Calculated properties

formula; symmetry; system; functional; remark; result
Y3NiAl3Ge2; P-62m; -; HSE12s; -; calculated band gap 0.0 eV
Ca2Pt3Cu; R-3m, rhombohedral; V_{Cu}⁰, 24-atom host supercell, chemical potentials taken from the elemental phases; SevenNet-l3i5 (machine-learned potential); -; defect formation energy 0.9 eV
MoPt2SeS4Te; P1; -; MS-B86bl; doubtful: it includes the strain energy of another functional's geometry; energy of formation -0.2 eV/atom
ordered YCuGe0.5Sn0.5; P3m1, trigonal; -; r2SCAN+SOC; -; density of states within about 0.2 eV of the Fermi level 0.144 states/eV per atom
ordered In0.8Ga0.2As0.4Sb0.6; I-4m2, tetragonal; -; PBEsol; -; calculated gap between filled and empty levels 0.000 eV
GeS2; I-42d; Fe substituting for Ge, 1 in 16; HSE06; -; substitution energy 1.2 eV
Na4LiI5; Immm; (010) surface, 12.7 Å film; r2SCAN; -; electron affinity 1.7 eV
Y4N3; I4/mmm, tetragonal; (100) face, 7.3 Å thick; SOGGA; -; density of states within about 0.2 eV of the Fermi level 0.436 states/eV per atom